Calculations on TaV2N(001) surface [C2/m] (5.6 Å film) with r2SCAN (remark: doubtful) yield a workfunction of 3.7 eV.
Calculations on the (100) surface of YPtZnAl2 [I4mm] (12.2 Å film) with LDA yield a workfunction of 4.4 eV.
Calculations on CrMnSb2O8(100) surface [Cmmm] (9.6 Å film) with HSE12s (remark: not the ground state) yield a workfunction of 6.0 eV.
With vdW-DF2, we obtain for Sc3Cu4Si2(10-10) surface [P-62m] (11.0 Å film) a workfunction of 3.9 eV.
Calculations on the (001) surface of W2Pt4Ni3 [C2/m] (15.1 Å film) with r2SCAN yield a workfunction of 5.0 eV.
With r2SCAN, we obtain for Fe2Pt3(010) surface [Fdd2] (9.7 Å film) (remark: doubtful: the cells may differ in a second way, such as a distortion that only some of them made, so their differences needn't come from the stated change) a workfunction of 4.6 eV.
With sX-LDA, we obtain for Mg2PdSn2(001) surface [I41/amd] (9.8 Å film) (remark: doubtful) a workfunction of 4.2 eV.
Calculations on RuCo3Cu(11-20) surface [R3m] (5.1 Å film) with PBEsol yield a workfunction of 4.5 eV.
Calculations on a thin (001)-oriented layer of YIr4Ga6 (about 9 Å thick (on the ordered crystal's own axes), with Ge for the outermost Ga) with vdW-DF2 yield a workfunction of 5.0 eV.
Calculations on the (10-10) surface of Y3CuAl3Si2 [P-62m] (17.8 Å film) with HISS yield a workfunction of 2.9 eV.
With PBEsol, we obtain for BaVF6(11-20) surface [R-3m] (3.7 Å film) a workfunction of 5.2 eV.
Calculations on the (311) surface of damiaoite (PtIn2) (7.7 Å film) with HSE12 yield a workfunction of 4.4 eV.
With BEEF-vdW, we obtain for Au5Cu4Ge(110) surface [P4/mmm] (6.6 Å film) a workfunction of 5.1 eV.
Calculations on Na2IrO4(001) surface [C2/m] (10.4 Å film) with r2SCAN yield a workfunction of 4.6 eV.
With HSE12, we obtain for MoPAs(110) surface [C2/m] (5.9 Å film) a workfunction of 4.9 eV.
With r²SCAN+D3(BJ), we obtain for a freestanding sheet of Ni2AsSe2 [P63/mmc] (4 layers) a workfunction of 5.4 eV.
With HSE06, we obtain for the (100) surface of LaNiCuSi2 [P4/nmm] (4.1 Å film) a workfunction of 2.8 eV.
With r2SCAN, we obtain for MgSn2(110) surface [C2/m] (12.3 Å film) a workfunction of 3.7 eV.
With HSE06, we obtain for SrIrCuZn(11-20) surface [R3m] (8.6 Å film) a workfunction of 3.4 eV.
Calculations on a freestanding sheet of Hf2ZrTiTe8 [C2/m] (2 layers) with HSE03 yield a workfunction of 4.9 eV.
Calculations on Pd2Cu7(11-20) surface [P-31m] (9.0 Å film) with BEEF-vdW yield a workfunction of 4.8 eV.
With r2SCAN, we obtain for Sc5AuAl4(101) surface [P4/mmm] (9.9 Å film) a workfunction of 3.6 eV.
With PBEsol, we obtain for the (100) surface of VCr8 [I4/mmm] (4.2 Å film) (remark: doubtful: the cells may be in different spin or electronic states, so their differences needn't come from the stated change) a workfunction of 3.9 eV.
Calculations on Pd2AsTe(001) surface [P21/c] (8.6 Å film) with HSE06 yield a workfunction of 4.9 eV.
Calculations on a thin (100)-oriented layer of RuRh4Pt4 (about 8 Å thick (on the ordered crystal's own axes), with Pd for the outermost Pt) with r2SCAN yield a workfunction of 4.5 eV.
With PBEsol, we obtain for RhNi4Al5(101) surface [P4/mmm] (8.5 Å film) a workfunction of 4.4 eV.
Calculations on the (001) surface of Zr2CuSi4 [Cmcm] (5.5 Å film) with HSE06 yield a workfunction of 4.3 eV.
With HSE06, we obtain for RhIr2Te6(110) surface [C2/m] (7.9 Å film) a workfunction of 5.1 eV.
Calculations on a neutral vacant Ag site in a sheet of Ag2MoBr6 (36-atom cell) with HSE06 yield a workfunction of 6.9 eV.
With N12, we obtain for a freestanding sheet of CrPd2O6 [C2/m] (1 layer) a workfunction of 7.3 eV.
With r2SCAN, we obtain for MgNi4P2(11-20) surface [R-3m] (9.4 Å film) a workfunction of 4.7 eV.
With LDA, we obtain for Sr3Ca4Zn(110) surface [P4/mmm] (13.7 Å film) a workfunction of 1.5 eV.